Compound; Theory; Interfacial energy γ [J m⁻²]
Cu/O-terminated diamond(001) Schottky junction; DFT (r2SCAN); -0.96